Ba1 Ge2 Ir1 Ru1(100) slab (I-4m2), 4.3 Å film by vdW-DF2 -> calculated energy band gap 0.00 eV
ordered ZnSe₀.₅Te₀.₅ (P3m1), neutral V_Zn (site 4 of 8), 48-atom cell by BEEF-vdW (remark: doubtful: the moment doesn't fit the electron count, so bands are partly filled on this k-mesh) -> calculated widest DOS gap near the Fermi level E_F 1.006 eV, calculated HOMO-LUMO gap 0.000 eV [experiment: undoped ZnSe0.5Te0.5 (alloy, F-43m): band gap 2.12 eV]
WSSe (Pmma), neutral Se vacancy, 24-atom cell, from the pure elements by HSE06+D3(BJ) (remark: doubtful: it includes the strain energy of another functional's geometry) -> ΔE_f 3.84 eV
Ti2TaCo3 (Imma), (001) surface, 11.8 Å film by DFT-HSE06 (remark: doubtful: it includes the strain energy of another functional's geometry) -> γ_surf 2.66 J/m2
gadolinium sesquichloride (C2/m), neutral Gdᵢ, 30-atom cell, Cl-rich by DFT-PBEsol -> ΔE_f 6.23 eV
Hf4TaSe10 (C2/m), neutral H interstitial, 30-atom cell by r2SCAN+D3(BJ) -> maximum host-atom displacement 0.264 Å
Al2 As8 Ga1 In5 (Pm), neutral V_In (site 3 of 5), 32-atom cell, from the pure elements by r2SCAN+D4 (remark: doubtful: it includes the strain energy of another functional's geometry) -> ΔE_f 3.90 eV
Zr3Au2Zn4 (C2/m), (001) surface, 21.0 Å film by HISS -> E_vac − E_F 4.25 eV